Within r2SCAN+rVV10, the ligand transfer O* + COF2 → O-COF* + F*, which hands F to a top Mg atom (originally bonded to 5 O) on bare MgO(100) (1.41 nm² cell) is found to have a new F–Mg bond length in the product of 2.08 Å and a new C–O bond length in the product of 1.30 Å.